r2SCAN gives Ta2NiIr (P4/mmm) a volume of 15.0 Å³/atom.